Computed values

Crystal, Symmetry, System, Functional, Remark, Result
near-interface C_O with added F in a-SiO2/a-InGaZnO4 (model 2), -, distance from interface 1 into the amorphous InGaZnO4: 4.0 Å, HISS, one site in one model; includes a wider rearrangement of the stack; an unsure charge correction; not checked against measurements, binding energy (positive if bound) relative to a free F atom (charge +3 before and after) 7.27 eV; binding energy (positive if bound) relative to a free F atom (Fermi level at the VBM of amorphous InGaZnO4) 2.20 eV; binding energy (positive if bound) relative to a free F atom (Fermi level at mid-gap of amorphous InGaZnO4) 3.98 eV
wurtzite GaN co-doped with Ca (25% of cation sites) and Zr (25% of cation sites), -, "zero stress, one Ga24Ca12Zr12N48 special quasirandom structure (SQS)", DFT (PBEsol), not checked against measurements, static permittivity perpendicular to c (at fixed strain) 12.54; static permittivity along c (at fixed strain) 15.87
amorphous SiO2 with an OH coverage of 4.1 nm⁻², -, "etch step (*O)3Si(OH) + HI(g) → (*O)3SiI + H2O(g) (HI replacing OH), Si site with initial Si–O bond lengths of 1.59, 1.61, 1.64 and 1.65 Å, cell area 1.45 nm²", ωB97M-V//r2SCAN+rVV10, "not checked against measurements; one patch of a glass that a learned potential made; one site of one small amorphous model; the surface is metastable, as it has a lower form", "adsorption energy before reaction (negative if bound) -0.28 eV; reaction energy (from the separated reactants to the separated products) 0.71 eV; reaction energy (from the separated reactants to the adsorbed products, before desorption) 0.11 eV; desorption energy of the gaseous product 0.60 eV"
gas-phase addition reaction of MoO2Br2 with CH4 giving Mo(CH3O)(OH)Br2, -, -, transition-state theory with Eckart tunneling on ωB97M-V//ωB97X-D3(BJ), "not checked against measurements; needs a change of spin, so may be far slower; may be far slower at low pressure; a path in another spin may be far faster", "log10 of the reaction probability per collision (100 °C, singlet path, high-pressure limit) -51.8; log10 of the reaction probability per collision (200 °C, singlet path, high-pressure limit) -41.8; log10 of the reaction probability per collision (300 °C, singlet path, high-pressure limit) -35.2; log10 of the reaction probability per collision (400 °C, singlet path, high-pressure limit) -30.5"
MoBr3 adsorbed on the Mo (321) facet, -, -, rev-vdW-DF2, "this method missed its lab check on binding energies; some starts fell apart, so it may be short-lived", harmonic free energy of adsorption at 10 Pa (200 °C) -4.57 eV; harmonic free energy of adsorption at 10 Pa (300 °C) -4.29 eV; harmonic free energy of adsorption at 10 Pa (400 °C) -4.00 eV
the gas-phase reaction Ir(allyl)(chd) → Ir(allyl) + chd, -, "chd: 1,3-cyclohexadiene", a collision-limit estimate on CCSD(T)//PBE0-D3(BJ), not checked against measurements, log10 of an upper bound on the high-pressure rate constant in s⁻¹ (200 °C) -15.0; log10 of an upper bound on the high-pressure rate constant in s⁻¹ (300 °C) -9.0; log10 of an upper bound on the high-pressure rate constant in s⁻¹ (400 °C) -4.8
the reaction cyclo[C(CH3)CH2CH2CHCH]* → MeCpH* + H* on Ir(211), -, MeCpH: 1-methylcyclopentadiene, harmonic transition-state theory on rev-vdW-DF2, this method missed its lab check on barriers, "log10 of the forward rate constant in s⁻¹ (200 °C) 12.4; log10 of the forward rate constant in s⁻¹ (300 °C) 12.4; log10 of the forward rate constant in s⁻¹ (400 °C) 12.4; log10 of the backward rate constant in s⁻¹ (300 °C, per site at unit coverages) 4.7"
gaseous Mo(NtBu)F2⁺, -, "doublet, cation of: (tert-butylimido)difluoromolybdenum", ωB97X-D3(BJ), -, zero-point energy 3.589 eV
O vacancy occupied by a single H atom in amorphous In-Ga-Zn-O (In:Ga:Zn = 1:1:4), -, -, HISS, "a learned potential made the glass; not checked against measurements; some of its traps are shallow in r2SCAN, and may ionise in a larger cell", "standard deviation over sites of the transition level (+1/-1) 0.19 eV; standard deviation over sites of the transition level (+1/-1, after any downhill hop at each charge) 0.20 eV"
[Au(C6H5N3)(OH)(H2O)2]2+ cation in aqueous media, -, "square planar, singlet, ligand bound by 1 ring N, protonated at ring N; ligand, in any protonation state: benzotriazole", B3LYP-D4/C-PCM with no outer waters, -, O-H bond length of the most positive H 0.978 Å; zero-point energy 457.5 kJ/mol; coordination number of Au 4
Cu, "Fm-3m, cubic", "pair of substitutional zinc (replacing copper) and interstitial carbon atoms, 108-site cell, d_pair = 2.03 Å, 4 host neighbors in common, CN(C–Cu) = 5", DFT (r2SCAN), not checked against measurements, binding energy (positive if they attract) -0.253 eV
gaseous GaFI⁺, -, "singlet, cation of: fluoroiodogallium", ωB97X-D3(BJ), -, zero-point energy 0.085 eV
wurtzite ZnO doped with 8.33% Mg on the cation sites, -, "cell relaxed to zero stress, single Zn44Mg4O48 SQS, lowest-energy polarization inversion path found with no imposed uniformity, 48 f.u.", DFT (LDA), not checked against measurements, switching barrier 63.7 meV per formula unit
gas-phase reaction Nb(NtBu)F3 → Nb(NtBu)F2 + F, -, -, a collision-limit estimate on ωB97M(2)//PBE0-D3(BJ), not checked against measurements, log10 of an upper bound on the high-pressure rate constant in s⁻¹ (200 °C) -47.8; log10 of an upper bound on the high-pressure rate constant in s⁻¹ (300 °C) -36.3; log10 of an upper bound on the high-pressure rate constant in s⁻¹ (400 °C) -28.3
"coherent, periodic (001) multilayer of perovskite-phase SrTiO3 and SrZrO3", -, "1 and 1 cation planes in turn, stress-free, space group Pc, pseudocubic axes a ≤ b", DFT (PBEsol), "not checked against measurements; the cell is polar, so this may be a frozen ferroelectric's response; omits the quantum motion that keeps real SrTiO3 non-polar", ionic polarization from formal charges 16.8 μC/cm²
amorphous In-Ga-Zn oxide (In:Ga:Zn = 1:1:2), -, "O atom (neighbours Ga at 1.81 Å (which has 4 O), Zn at 2.04 Å (4 O), In at 2.13 Å (5 O)), defect-free, quenched sample 2, 1 eV broadening, energy scale calibrated to ZnO's measured peak", r2SCAN with half a core hole, such values missed their lab check; a learned potential made the glass, onset of the O K-edge absorption (where the cross-section reaches 0.25 Mb) 531.54 eV; centroid of the O K-edge absorption (over 528 to 548 eV) 538.65 eV; peak energy of the O K-edge absorption (1st of 2 peaks) 537.3 eV; peak energy of the O K-edge absorption (2nd of 2 peaks) 544.4 eV